Computed values

At the HSE06 on r²SCAN+rVV10 geometries level, a slab model of the orthorhombic Pca21 ZrO2 (011) surface (free-standing, 8 cation layers) (polar axis c, with 1 × (F⁻ added on the positive face and H⁺ added on the negative face) per 38 Å² cell) (remark: this method missed its lab check; sensitive to the arrangement of H; the k-mesh can miss a band edge) shows an E_vac − E_VBM(bulk) at the positive polar surface of 9.34 eV and an E_vac − E_VBM(bulk) at the negative polar surface of 6.77 eV.
According to one-shot HSE06 on r²SCAN+rVV10 orbitals and geometries, an unsupported (-111) nanosheet comprising 5 cationic layers of m-Hf0.5Zr0.5O2 (P21/c) (Hf and Zr in alternate planes, at +3% biaxial strain, bare) (remark: this method missed its lab check; the k-mesh can miss a band edge) has a depth of the bulk valence band maximum below the average of the two surface vacuum levels of 7.75 eV.